Computed values

r2SCAN shifted to the HSE06 gap run on SrAg2Ta2O7 (space group Immm) finished: direct absorption onset at α = 1 μm⁻¹ = 2.99 eV, theoretical absorption onset energy minus bandgap = 0.35 eV, direct absorption onset at α = 10 μm⁻¹ = 5.10 eV, linear absorption coefficient (direct transitions, 589 nm) = 0.00 per μm, theoretical maximum power conversion efficiency of a 0.5 μm thick solar cell from direct absorption = 4.7 %
r2SCAN run on LiUVO6 (space group P-1) finished: 2p orbital population per O atom (occupied states) = 4.6, DOS-weighted average of E − E_VBM over occupied O 2p states = -2.22 eV
r2SCAN run on K3Ca2PdO6 (space group C2/m) finished: shortest Pd–O bond length = 2.04 angstrom, shortest Ca–O bond length = 2.35 angstrom, shortest K–O bond length = 2.63 angstrom
HSE06 run on MnS6F2 (space group C2/m) finished: theoretical band gap = 2.48 eV